Computed values

crystal & space group & functional & calculated band gap with spin-orbit coupling [eV] \\
\hline
La5CoSn2 & Pbam & r²SCAN & 0.00 \\
CsRb2NpCl8 & P2/m & r2SCAN+rVV10 & 0.00 \\
ordered Ta0.25Nb0.75Ir & Pmma & r²SCAN & 0.00 \\
Tl5Sr3Br12 & P-62m & r2SCAN+rVV10 & 0.00 \\